Simulation summary

| Crystal | Symmetry | Case | Functional | Remark | Result |
|---|---|---|---|---|---|
| TaW$_{3}$S$_{7}$Se | P3m1, #156 | +3% biaxial strain in the (0001) plane | PBE+D3(BJ) | - | volume 19.0 Å³ per atom |
| Sr$_{3}$Ru$_{2}$SnO$_{9}$ | P4/mmm, #123 | +1% biaxial strain in the (110) plane | DFT (PBE) | doubtful | density of states within about 0.4 eV of the Fermi level 0.319 states/eV per atom |